Simulation summary

crystal & space group & functional & result & experimental value \\
\hline
TlAg$_{2}$TcBr$_{8}$ & P$\bar{1}$ & r2SCAN+rVV10 & occupied Tc 4d band center relative to the Fermi level -3.57 eV; Br 4p electron count per atom (filled states) 5.3; occupied Br 4p band center relative to the Fermi level -2.98 eV & - \\
ZrZnSi & Pnma & r²SCAN & V/N 16.3 Å3/atom & - \\
BaSbBr & P21/m & r2SCAN+rVV10 & formation energy from the elements -1.76 eV per atom & - \\
Ho$_{2}$Al$_{3}$Ge$_{4}$ & Cmce & r²SCAN & interband imaginary permittivity ε″ at 3 eV 24; interband imaginary permittivity ε″ at 5 eV 8.2 & - \\
Sc$_{8}$Co$_{2}$Bi & C2/m & r²SCAN & DOS at E$_{F}$ 0.75 per eV per atom & - \\
SrGa$_{2}$NpBr$_{8}$ & P2/m & r2SCAN+rVV10 & theoretical E$_{g}$^dir 0.76 eV & - \\
Na$_{2}$Ag$_{3}$Zn & R$\bar{3}$m & r²SCAN & average Bader charge of Na 0.79 e; average Bader charge of Ag -0.51 e; average Bader charge of Zn -0.05 e & - \\
Ca2BrClF2 & P4mm & r2SCAN+rVV10 shifted to the HSE06 gap & long-wavelength refractive index 1.74; optical permittivity ε$_{opt}$ 3.04; n(589 nm) 1.77; birefringence in the long-wavelength limit 0.039; Δn(589 nm) 0.041; Abbe number 49 & - \\
C$_{28}$H$_{28}$Cl$_{2}$Sn$_{2}$ & P$\bar{1}$ & r2SCAN+rVV10 & hole effective mass m$_{h}$* at 25° to the [111] axis 2.3 mₑ; hole effective mass m$_{h}$* at 8° to the [11$\bar{1}$] axis 5.1 mₑ; m$_{h}$ at 24° to [100] 7.3 mₑ & - \\
YHfZn$_{2}$ & P4/mmm & r²SCAN & nearest-neighbour Hf–Zn distance 2.84 Å; nearest-neighbour Y–Zn distance 3.08 Å & - \\
TiTa2Nb6 & C2/m & r²SCAN & real part of the dielectric function at 633 nm -4.5; Im(ε) at 633 nm 14 & - \\
MnIrSi & P$\bar{6}$2m & r²SCAN & Mn atomic magnetic moment μ(Mn) 3.78 Bohr magnetons; Ir atomic magnetic moment μ(Ir) 0.21 Bohr magnetons & MnIrSi (Pnma): ordered moment 3.8 μB (for Mn, non-collinear cycloidal magnetic structure, neutron scattering) \\
Nb$_{2}$Pd$_{9}$In & P4/mmm & r²SCAN & magnetisation μ$_{0M}$ 0.030 T; spin polarisation P(E$_{F}$) 27 % & - \\
SrCo$_{4}$O$_{8}$ & C2/m & r2SCAN+U & average Bader charge of Sr 1.71 e; average Bader charge of Co 1.59 e; average Bader charge of O -1.01 e & - \\
Ba$_{2}$Ag$_{3}$In$_{4}$Ga & P$\bar{4}$m2 & r²SCAN & interband imaginary permittivity ε″ at 3 eV 9.3; interband imaginary permittivity ε″ at 5 eV 4.5 & - \\
Ba6Bi2AsP & P21/c & r2SCAN+rVV10 shifted to the HSE06 gap & long-wavelength refractive index 2.87; optical permittivity ε$_{opt}$ 8.21; n(589 nm) 3.98; birefringence in the long-wavelength limit 0.103; Δn(589 nm) 0.353; direct-transition absorption onset at α = 1 × 10⁴ cm⁻¹ 1.37 eV & - \\